ordered Mo₀.₇₅W₀.₂₅Te₂ (No. 44), +1.5% biaxial strain in the (010) plane
functional: vdW-DF-cx
calculated minimum direct energy gap: 0.839 eV

ZnInGaSe₃Te (No. 1), +2.4% uniaxial strain along [100]
functional: revM06
calculated minimum direct energy gap: 3.408 eV

rhombohedral MoS₂, +2.25% shear strain between [11-20] and [0001]
functional: r2SCAN+rVV10
calculated minimum direct energy gap: 1.792 eV

ZrGeO₄ (No. 12)
functional: GW (G₀W₀@HSE06)
calculated minimum direct energy gap: 6.737 eV
median optical transition energy: 12.03 eV

PbSiO₃ (No. 59), on the lattice of PbCO3
functional: r2SCANh
calculated minimum direct energy gap: 4.842 eV
median optical transition energy: 8.763 eV

Hf3ZrS2Se6 (P3m1)
functional: rev-vdW-DF2
calculated minimum direct energy gap: 0.912 eV

HfZr₂S₃Se₃ (No. 8), +1.6% biaxial strain in the (001) plane
functional: HSE06+D3(BJ)
calculated minimum direct energy gap: 1.659 eV

ordered Hf₀.₅Zr₀.₅Mo₂O₈ (No. 5), at 20 GPa
functional: B3PW91
calculated minimum direct energy gap: 4.617 eV